DFT results

At the r2SCAN+rVV10 level, C4H2CdN2O2 (space group C2/c, No. 15) shows an E(VB) − E(VB−1) of 0.00 eV.